Computed values

Crystal	Space group	Case	Theory	Remark	Result
BaPd2Al	Pmmn	-	r2SCAN	-	volume 23.9 Å³ per atom
cadmium tin phosphide chalcopyrite	-	Er substituting for Sn, 1 in 8	PBEsol	doubtful	total spin magnetic moment of the cell 2.784 μ_B; maximum atom-resolved spin moment 2.683 μ_B
LaPtInGa2	P4/nmm	(100) surface, 4.4 Å film	PBEsol	-	surface energy γ 1.12 J m⁻²
VWSiC3	Cm	-	PBEsol+DMFT	-	largest paramagnetic-state d-shell local moment at long times 0.147 μ_B; maximum equal-time d-shell moment 1.685 μ_B; effective mass enhancement 1.090
Y6As2PS3	P-1	-	HSE06	-	density of states N(E) averaged over approximately EF ± 0.4 eV 0.275 states/eV per atom
ordered In0.8Ga0.2P0.4Sb0.6	P1	point defect V_In⁰ (site 2 of 4), 30-atom supercell, elemental reference states	LDA	doubtful: it includes the strain energy of another functional's geometry	formation energy 3.36 eV
chalcopyrite MgSiP2	I-42d	Y substituting for Mg, 1 in 10	DD-RSH-CAM	doubtful	total spin magnetic moment of the cell 0.000 μ_B; maximum atom-resolved spin moment 0.000 μ_B
Co4InO8	F-43m	(001)-oriented surface, 12.2 Å thick film	BEEF-vdW	-	magnetic moment 0.08 μB per atom
HfW3C4	C2/m	(010)-oriented surface, 4.7 Å thick film	PBEsol	-	surface energy γ 3.13 J m⁻²
TlCr5Se8	C2/m	point defect V_Se⁰ (site 4 of 4), 28-atom supercell, elemental reference states	SCAN+rVV10	doubtful: it includes the strain energy of another functional's geometry	formation energy 2.63 eV
Ca4IrO6	R-3c	point defect Nb_Ir, 1 out of 4	mBEEF	-	total spin magnetic moment of the cell 2 μ_B; maximum atom-resolved spin moment 0.593 μ_B
BaMgO2	P3121	-	SevenNet-0 (machine-learned potential)	-	elastic stiffness constant C44 41.02 GPa; isotropic Poisson ratio (VRH) 0.287; aggregate compressional wave velocity VP 5.216 km/s; aggregate shear-wave velocity VS 2.850 km/s; θD from elastic constants 363.2 K
LaCo	R-3m	point defect Au_Co, 1 out of 14	HSE06	-	substitution energy E_sub -1.45 eV
ordered Cs0.5Rb0.5NaCuP	Pm	-	WC	-	computed Eg 0.73 eV
AgCuSn	F-43m	-	r2SCAN+rVV10	-	density of states N(E) averaged over approximately EF ± 0.4 eV 0.351 states/eV per atom
cadmium indium selenide (CdIn2Se4)	Fmm2	point defect Sc_In (site 2 of 2), 1 out of 8	r2SCAN	-	substitution energy E_sub -2.25 eV